Simulation summary

Co2PtPd (P4/mmm) was studied in hybrid DFT (HSE06) (remark: doubtful: the cell isn't fully relaxed), where its net magnetization equals 1.32 μB per atom.

Within DFT (PBEsol), Na2AuF (R-3m) is found to have an E_form of -1.34 eV/atom.

Within DFT (PBEsol), In2AlN3 (P-3m1) (under biaxial strain of +1.6% in the (0001) plane) is found to have an E_strain of 7.591 meV atom⁻¹ and a mean biaxial stress (tension positive) of 6.855 GPa.

Within SOGGA11, In3Al2P2Sb3 (R3m) (remark: without LO-TO splitting) is found to have a highest Γ-point phonon frequency of 388 cm^-1.

Within DSH, NaIrTe2 (P6_3/mmc) is found to have a calculated E_gap of 1.10 eV.

Within GLLB-SC, CaTiF6 (Fm-3m) is found to have a calculated Eg^dir of 8.252 eV.

Cd4Zn2Al (I4/mmm) (in the Au4Zn2Al lattice) was studied in HISS+SOC, where its electronic density of states near the Fermi level (within about 0.2 eV) equals 0.283 states/eV per atom.

When ZnO (P63mc) is measured, the thermal conductivity is 54 W/(m K) (single crystal, along c, 300 K). When ZnO (wurtzite, P63mc) is measured, the thermal conductivity is 54 W/(m K) (approximate value) and the thermal conductivity is 60 W/(m K) (in the basal plane). ZnO (zinc(II) oxide) (R3m) was studied in DFT (PBEsol), where its lowest optical-branch frequency at the BZ center (negative for an imaginary mode) equals 81.26 cm^-1, its direction-averaged lattice contribution to the thermal conductivity at 300 K equals 40.44 W/m·K, its κL (⊥ c, 300 K) equals 40.17 W/m·K, its κL,c(300 K) equals 40.96 W/m·K and its orientation-averaged phonon thermal conductivity at 300 K for isotopically pure material equals 44.82 W/m·K.

Within hybrid DFT (HSE06), HfTiNb8 (Cmmm) (under biaxial strain of +1.5% in the (010) plane) is found to have an electronic density of states near the Fermi level (within about 0.2 eV) of 1.139 states/eV per atom.

Cu6SnGe (P-6m2) was studied in SevenNet-0 (machine-learned potential) (remark: without LO-TO splitting), where its highest Γ-point phonon frequency equals 222 cm^-1.

Within r2SCAN+SOC, HfTi5C3N3 (P4mm) is found to have a calculated E_gap of 0.00 eV.

Zr4RuPd (P4/mmm) was studied in PBEsol+SOC, where its calculated E_gap equals 0.00 eV.

Ca2MnO3 (Immm) (in the Ca2CuO3 lattice) was studied in DFT (r2SCAN), where its electronic density of states near the Fermi level (within about 0.2 eV) equals 0.117 states/eV per atom, its spin polarisation near the Fermi level equals 1.17 % and its maximum atom-resolved spin moment equals 3.098 Bohr magnetons.

Within PET-OMat-S (machine-learned potential), BaCaZnBi2 (Cmc2_1) (remark: without LO-TO splitting) is found to have a highest Γ-point phonon frequency of 201 cm^-1.

Within DFT (PBEsol), HfZr2TiN4 (Pmm2) is found to have a lowest optical-branch frequency at the BZ center (negative for an imaginary mode) of 165.6 cm^-1, an electron-phonon mass enhancement parameter λ of 0.348 and an electron mean free path (EMFP) at 300 K of 8.993 nm.

MnGaF6 (R-3) was studied in CHGNet 0.3.0 (machine-learned potential) (remark: without LO-TO splitting), where its highest Γ-point phonon frequency equals 522 cm^-1.

MgCd2As2 (P-3m1) was studied in DFT (PBEsol) (remark: without LO-TO splitting), where its highest Γ-point phonon frequency equals 202 cm^-1.

Pb2SeTe (R3m) was studied in DFT (LDA), where its average volume per atom equals 38.3 A^3/atom.

CdZnHg2STe3 (Amm2) was studied in DFT (LDA), where its calculated E_gap equals 0.00 eV.

Within SCAN, Ta3NbMo2 (P4/mmm) is found to have an electronic density of states near the Fermi level (within about 0.2 eV) of 0.895 states/eV per atom.

Within hybrid DFT (HSE06), Na2BaPtO4 (I-4m2) (remark: without LO-TO splitting) is found to have a highest Γ-point phonon frequency of 735 cm^-1.

Within DFT (r2SCAN), ZrNbRuN3 (P6322) is found to have an average volume per atom of 11.0 A^3/atom.

1T-tantalum ditelluride (P-3m1) was studied in r2SCAN+D3(BJ), where its lowest optical-branch frequency at the BZ center (negative for an imaginary mode) equals 115.8 cm^-1.

CaTl2O2 (R-3m) was studied in rev-vdW-DF2, where its bulk modulus K equals 38 GPa.